Simulation summary

formula, symmetry, system, theory, remark, result
α-cristobalite SiO2(101) with 4.9 Cl per nm², -, "etch step (*O)3SiCl + H2O(g) → (*O)2SiCl(OH) + *OH (H2O breaking the Si-O back bond), 1.63 nm² cell", transition-state theory on RPBE//r2SCAN+rVV10, r2SCAN+rVV10 missed its lab check on barriers, log10 of the rate of passage through the TS in s⁻¹ per free site from the gas-phase reactant at 1 Torr and 25 °C -25.1; log10 of the rate of passage through the TS in s⁻¹ per free site from the gas-phase reactant at 1 Torr and 250 °C -13.4; log10 of the rate of passage through the TS in s⁻¹ per free site from the gas-phase reactant at 1 Torr and 600 °C -7.1
amorphous InGaZnO4 with 6.9 OH per nm², -, "reaction O-H* + GaEt3 → O-GaEt2* + C2H6 (first ligand exchange), 1.16 nm² cell", r2SCAN+rVV10, one patch of a glass that a learned potential made, highest occupied level of the slab relative to the vacuum level before the reaction -5.87 eV; slab ε_LUMO referenced to the vacuum level (before reaction) -4.00 eV; Δμz per cell at the TS relative to the surface before reaction (z along the outward normal) 0.06 e Å
bulk crystalline ZnF2, P42/mnm, etch reaction ZnF2(s) + 2 H2O(g) → Zn(OH)2(g) + 2 HF(g), ωB97M-V//r2SCAN+rVV10, only r2SCAN+rVV10 has a lab check's verdict, overall reaction energy per removed atom 3.36 eV
Si vacancy near the interface between SiO2 and relaxed Si0.25Ge0.75(001), -, "1.0 Å into the Si0.25Ge0.75 from interface 1, at a site bonded to 1 Ge + 1 O + 2 Si", r2SCAN, one site in one model; one charge is only metastable; a nearby site is lower; a lower state of another sort isn't counted; includes a wider rearrangement of the stack; its rebonding leaves an atom further out short of a bond; the same calculation in HSE06 missed its lab check, thermodynamic charge transition level ε(+1/0) referenced to the Si0.25Ge0.75 valence band maximum -0.51 eV
aluminium nitride (AlN), -, "zirconium-vacancy pair (Zr_{Al}–v_{N}), charge -2, atom: Al with 3 N at 1.97 to 1.98 Å, 1.8 Å from the defect", r2SCAN, the vacancy's electrons may be shared out unevenly, ground-state Bader charge of Al 1.48 e; change in Al Bader charge relative to the perfect crystal -0.92 e
"Si(100)-2×1 surface saturated with H–Si–Si–OH dimers, all oriented the same way within a row", -, "surface O atom (bonded to H and Si, and to Hf of the adsorbate; donating an H bond to N; 0.1 Å above the adsorbate-free surface's top heavy atom) beside intact adsorbed Hf(NEtMe)4, surface coverage 0.42 nm⁻²", r2SCAN ΔSCF on r2SCAN+rVV10 geometries, "its lab check passed, but had no case like this; the surface is metastable, as it has a lower form; at best metastable, as a reacted form is lower", "O 1s binding energy (referenced to the vacuum level of the adsorbate-free surface, calibrated to one measured line) 536.00 eV"
the gas-phase dissociative ionization e⁻ + TiH(vinyl)3 → TiH(vinyl)2 + C2H3⁺ + 2 e⁻, -, -, B2GP-PLYP-D3(BJ)//ωB97X-D3(BJ), not checked against measurements, "Eth (thermochemical, 0 K) 11.55 eV"
α-aluminum(III) oxide, "R-3c, #167", "fluorine-lanthanum pair (F_{O}–La_{Al}), charge 0, spin 1/2, about C1 symmetry, nucleus: Al with 5 O at 1.78 to 2.07 Å, 2.79 Å from the atom with the most spin", DD-PBE0 on HSE06 geometries, this charge is never the stable one, ∫(ρ↑ − ρ↓) dV over the atom's Voronoi cell 0.046 electrons
cubic boron monoarsenide, -, "silicon-hydrogen pair (Si_{As}–H_{i}), charge 0, Cs symmetry, local vibrational mode: the 9th highest of 9, in a phonon gap", r2SCAN, -, "fractional contribution of the defect's silicon atom to the kinetic energy of the mode 0.45; largest single-atom fractional contribution to the kinetic energy of the mode among 3 nearby arsenic atoms 0.09; modal KE fraction (nearby As, 2nd highest value of 3) 0.08; kinetic energy fraction of the mode localized on the larger contributor of the 2 B neighbors at 1.98 Å from the defect Si 0.05; fractional contribution of the defect's hydrogen atom to the kinetic energy of the mode 0.04; lesser of the fractional contributions to the mode kinetic energy from the 2 B neighbours 1.98 Å away from the Si of the defect 0.04"
OH-terminated m-ZrO2(-111) (4.5 bridging OH nm⁻²), -, "O atom (bonded to C, and to Zr of the surface) of intact adsorbed CoCp(CO)2, surface coverage 0.75 nm⁻²", r2SCAN ΔSCF on r2SCAN+rVV10 geometries, "its lab check passed, but had no case like this; less sure, as electrons probably drifted into a level that the hole pulls down", "O 1s binding energy (referenced to the vacuum level of the adsorbate-free surface, calibrated to one measured line) 538.67 eV; O 1s relative binding energy (substrate line set to zero) 4.01 eV; relaxation contribution to the O 1s chemical shift with respect to the substrate peak 0.87 eV"
the gas-phase dissociation ScH(tBu)2 → ScH(tBu) + tBu, -, -, PBE0-D3(BJ)//ωB97X-D3(BJ), not checked against measurements, BDE at 0 K 2.48 eV
amorphous Y2O3 with one added Ga atom, -, "q = 0, average of the lowest-energy sites of the cells", r2SCAN, not checked against measurements; a learned potential made the glass; the glass settled further in some cells, solution energy referenced to bulk Ga 1.57 eV; solution energy relative to a free Ga atom -1.27 eV